DFT results

We ran DFT (r2SCAN) on Pb at the Mg position in SrMg2InGe (strontium magnesium indium germanide) [I4mm, tetragonal] (1 of 10 replaced) and found that its lattice constant a is 4.611 Å, its lattice constant c is 12.21 Å, its mean distance from the doped site to its 8 nearest neighbours is 3.144 Å and its change in volume per atom is 1.736 %.

In the lab, CrSi2 (C40, P6222) shows a density of 5 g/cm³ (pycnometry). We ran DFT (PBEsol) on CrSi2 (chromium silicide) [Fddd, orthorhombic] and found that its lattice constant a is 4.365 Å, its lattice constant b is 7.614 Å, its lattice constant c is 8.411 Å, its density is 5.140 g/cm³, its mean distance to the nearest neighbour is 2.451 Å and its mean distance from Si to its 10 nearest neighbours is 2.499 Å.